First-principles data

* NbW2Mo3 in Imma: r2SCAN L* (CIELAB colour) 81, a* value 1, b* 0.00, CIELAB chroma 1
* Y₂Co₃Ru in P6₃/mmc, no. 194: r2SCAN L* (CIELAB colour) 80, a* value 2, b* -3, CIELAB chroma 3
* MgSc₂Nb₃N₆ in C2/m, no. 12: r2SCAN L* (CIELAB colour) 77, a* value 6, b* 11, CIELAB chroma 12
* Ba₂AgAl₃Sn₄ in P4̄m2, no. 115: r2SCAN L* (CIELAB colour) 80, a* value 0.00, b* -1, CIELAB chroma 1
* LaFeSi₂ in R3̄m, no. 166: r2SCAN L* (CIELAB colour) 72, a* value 0.00, b* 3, CIELAB chroma 3
* YRuGe in I4/mmm: r2SCAN L* (CIELAB colour) 78, a* value -4, b* -4, CIELAB chroma 5
* Nd3Pt7Sb4 in C2/m: r2SCAN L* (CIELAB colour) 75, a* value 1, b* -1, CIELAB chroma 2
* RbLi₄Ag₃F₁₂ in Im3̄, no. 204: r2SCAN L* (CIELAB colour) 40, a* value 0.00, b* -5, CIELAB chroma 5